Simulation summary

[OFR2] CaPd2Sb in Pnma, tantalum-on-calcium substitution (TaCa), substitution level 1/8 (remark: doubtful: it includes the strain energy of another functional's geometry): substitution energy = 2.90 eV
[HISS] NbNiSi2(100) in P4/nmm, 8.9 Å thick film (remark: doubtful): work function = 4.64 eV
[r²SCAN] I6LaRbTl2 in R3: lattice constant a = 8.785 Å, lattice constant c = 22.86 Å
[HSE06] KRb5Au2Br4 in C2/m: density = 3.839 g/cm³, mean distance to the nearest neighbour = 3.445 Å, lattice constant a = 8.547 Å, lattice constant b = 14.84 Å, lattice constant c = 8.546 Å, β of the conventional cell = 109.7 °
[PET-MAD-S 1.6+D3(BJ) (machine-learned potential)] Cl2FrI in R-3m: lowest optical phonon at the zone centre (negative if imaginary) = 57.74 cm⁻¹
[PBEsol] AlCGe6Si6 in P1, pair in the close arrangement (remark: doubtful): interaction energy of the pair (negative for attraction) = -0.184 eV
[HSE06] Bi2SSe2(100) in Pnma, 11.5 Å thick film: computed band gap = 1.64 eV
[PBEsol] GaSb2Ti3Zr3 in P-62m: reflectance at 589 nm = 45.54 %, refractive index at 589 nm = 2.932, extinction coefficient at 589 nm = 2.465, refractive index at 193 nm = 2.085, extinction coefficient at 193 nm = 2.385
[HSEsol] ZrTiPd2 in P4/mmm, (110) surface, 13.0 Å film (remark: doubtful: it includes the strain energy of another functional's geometry): surface energy = 1.75 J/m2
[HISS] TaWMo2Se8 in Cm, neutral Mo interstitial, 24-atom cell (remark: doubtful: the cells may differ in a second way, such as a distortion that only some of them made, so their differences needn't come from the stated change): density of states within about 0.4 eV of the Fermi level = 0.091 states/eV per atom
[SevenNet-l3i5 (machine-learned potential)] Cu2Ga12LaSr in I4/mmm: shear modulus (Hill average) = 14.86 GPa, Young's modulus (Hill average) = 41.39 GPa, highest zone-centre vibration of the computed cell = 222.1 cm⁻¹, energy of mixing from SrCuGa6 and LaCuGa6 in the P4/mmm structure = 0.128 meV/atom, Poisson's ratio (Hill average) = 0.392, longitudinal speed of sound in a polycrystal = 3.626 km/s
[PBEsol+DMFT] NiCu3 in R-3m: largest lasting moment of a d shell in the paramagnet = 0.195 μB, largest instantaneous moment of a d shell = 0.993 μB, mass enhancement of the quasiparticles = 1.599